| compound | space group | case | method | remark | lattice strain Δd/d$_{0}$ of the (11$\bar{2}$0) planes [%] |
|---|---|---|---|---|---|
| trigonal HfTaGaC | P$\bar{3}$m1 | +0.5% biaxial strain in the (11-20) plane | r2SCAN | - | -0.287 |
| wurtzite BeS | - | -0.75% biaxial strain in the (11-20) plane | r2SCAN | - | 0.370 |
| δ-Pd2Al3 | P-3m1 | +2% biaxial strain in the (11-20) plane | r2SCAN | - | -1.592 |
| trigonal InAl$_{5}$AsSb$_{5}$ | P3m1 | -1.5% biaxial strain in the (11-20) plane | HSE06 | - | 0.973 |
| trigonal CsRbLiRhBr$_{6}$ | P3m1 | +1.5% biaxial strain in the (11-20) plane | r2SCAN | - | -0.542 |
| trigonal ordered In$_{0.5}$Al$_{0.5}$N | P3m1 | +1% biaxial strain in the (11-20) plane | r2SCAN | - | -0.725 |
| trigonal La$_{3}$YS$_{6}$ | P3m1 | -0.5% biaxial strain in the (11-20) plane | r2SCAN | - | 0.601 |
| wurtzite MgSe | P63mc | +3.6% biaxial strain in the (11-20) plane | r2SCAN | - | -3.067 |
| Ni2In3 | P-3m1 | +2% biaxial strain in the (11-20) plane | r2SCAN | - | -1.665 |
| D019 MoIr$_{3}$ | - | -1.2% biaxial strain in the (11-20) plane | r2SCAN | - | 0.859 |
| rhombohedral ordered HgSe$_{0.75}$Te$_{0.25}$ | R3m | +1.2% biaxial strain in the (11-20) plane | r2SCAN | - | -1.235 |
| InAlP2 | R3m | +2% biaxial strain in the (11-20) plane | r2SCAN | - | -1.198 |
| rhombohedral Pt$_{2}$NiAl$_{3}$ | R3m | +1% biaxial strain in the (11-20) plane | r2SCAN | - | -1.617 |
| SrVF6 | R-3m | -1% biaxial strain in the (11-20) plane | HSE06 | - | 1.700 |
| trigonal CsPbTlCl$_{6}$ | P312 | +2% biaxial strain in the (11-20) plane | r2SCAN | - | -2.560 |
| trigonal AgSnGaF$_{6}$ | P312 | -1% biaxial strain in the (11-20) plane | r2SCAN | - | 2.013 |
| trigonal Ni$_{2}$AgCuIn$_{2}$ | P3m1 | -2% biaxial strain in the (11-20) plane | r2SCAN | - | 2.016 |
| RbY2InS4 | P-6m2 | -2% biaxial strain in the (11-20) plane | r2SCAN | - | 1.446 |
| hexagonal Cd$_{2}$MnS$_{3}$ | P6$_{3}$mc | +1% biaxial strain in the (11-20) plane | HSE06 | not the ground state | -1.054 |
| rhombohedral Mg$_{2}$Zn$_{3}$STe$_{4}$ | R3m | +0.5% biaxial strain in the (11-20) plane | r2SCAN | - | -0.364 |
| hexagonal Cu$_{3}$Sn | P6$_{3}$/mmc | +3% biaxial strain in the (11-20) plane | r2SCAN | - | -3.366 |
| h-MgO | - | -0.75% biaxial strain in the (11-20) plane | r2SCAN | - | 0.825 |
| trigonal GaAl$_{2}$As$_{3}$ | P3m1 | +0.8% biaxial strain in the (11-20) plane | PBEsol | - | -0.480 |
| hexagonal SrCuGe | P6$_{3}$/mmc | +0.8% biaxial strain in the (11-20) plane | r2SCAN | - | -0.602 |
| trigonal Al$_{6}$P$_{2}$AsSb$_{3}$ | P3m1 | -3% biaxial strain in the (11-20) plane | r2SCAN | - | 2.215 |
| RuNi2Cu | P-6m2 | +0.5% biaxial strain in the (11-20) plane | r2SCAN | - | -0.398 |
| hexagonal CrRh$_{2}$ | P6$_{3}$/mmc | -1% biaxial strain in the (11-20) plane | r2SCAN | - | 0.590 |
| rhombohedral CaReF$_{6}$ | R$\bar{3}$ | +1% biaxial strain in the (11-20) plane | PBEsol | - | -0.090 |
| rhombohedral GeBi$_{2}$SeTe$_{3}$ | R3m | +3.6% biaxial strain in the (11-20) plane | r2SCAN+rVV10 | - | -1.768 |
| trigonal Pb$_{5}$SnS$_{4}$Se$_{2}$ | P$\bar{3}$m1 | -1.2% biaxial strain in the (11-20) plane | r2SCAN | - | 0.928 |
| wurtzite ZnSe | P6$_{3}$mc | -1% biaxial strain in the (11-20) plane | r2SCAN | - | 0.824 |
| Sn3Ge8Pb | P3m1 | -0.75% biaxial strain in the (11-20) plane | r2SCAN | - | 0.368 |